unsupported 6-cation-layer ZrO₂ (-111) slab cleaved from the monoclinic P21/c phase, no adsorbates, 1 Hf_Zr per 44 Å² supercell, dopants in the second cation plane / LDA on r²SCAN+rVV10 geometries (remark: not checked against measurements) / solution energy (taking up monoclinic HfO2 and giving off monoclinic ZrO2): 0.009 eV per Hf / doping-induced change in the vacuum level difference (dopant-side surface minus opposite surface): 0.02 eV
free-standing 6-cation-layer (0001) slab of hexagonal P-3m1 La₂O₃, indexed on a 3.9 × 3.9 × 6.1 Å cell, 2×2 cell, bare, doped with 1 Hf for La and 1 N for O per 53 Å² cell, dopants in the outermost cation layer / one-shot HSE06 on r²SCAN+rVV10 orbitals and geometries (remark: not checked against measurements; includes a lasting rearrangement of the host) / solution energy (taking up monoclinic HfO2 and NH3 and giving off hexagonal La2O3 and H2O): 2.365 eV per Hf